Computed values

Within r2SCAN, a (110)-cut slab of Sn3AsTe2 (~12 Å thick, indexed on the ordered crystal's axes, outermost Sn replaced by Ti) is found to have a spin polarisation of the electronic states near the Fermi level of 51.58 % and a maximum atom-resolved spin moment of 1.294 μ_B. Within HSE06, the Ta5Fe (110) surface [#123] (4.5 Å thin film) is found to have a spin polarisation of the electronic states near the Fermi level of -25.56 % and a maximum atom-resolved spin moment of 2.511 μ_B.